Calculations on AlAsGa₂P₂(010) surface [Cm] (5.9 Å thick film) with PBE0@PBE yield an IP of 6.2 eV.